DFT results

Cl_N in the a-HfO2/a-SiO2 stack between TiN(001) contacts with 1.7 excess O per nm², in the electrode's outer plane at interface 1 (with the amorphous HfO2), at a site bonded to 5 Ti, 8.6×10¹³ per cm² by HSE06 (remark: one site in one model; only its sign was checked against measurements) → electron barrier shift (positive for an increase in effective work function) -0.11 eV
C replacing N in the TiN(001) / a-HfO2 / TiN(001) stack with 5.2 O atoms per nm² in excess, outermost electrode layer at interface 1, site coordinated by 1 Hf + 5 Ti, 8.6×10¹³ cm⁻² by LAK (remark: one site in one model; only its sign was checked against measurements) → electron barrier shift (positive for an increase in effective work function) 0.09 eV